First-principles data

compound, space group, method, remark, formation energy [eV/atom]
ScAl2Ga2N5, C2, GGA-PBEsol, doubtful: it relaxed to a cell whose proportions differ from the given one's by over 8%, -1.14